DFT results

| Formula | Case | Theory | Remark | Harmonic vibrational frequency (intensity-weighted average) [1/cm] |
|---|---|---|---|---|
| β-Si3N4(0001) with 6.0 OH and 6.0 NH per nm² | band of the O-H stretch of hydrogen-bonded OH bonded to Si (9 modes per cell), 1.5 nm² cell | rev-vdW-DF2 | such values missed their lab check in r2SCAN+rVV10 | 3435 |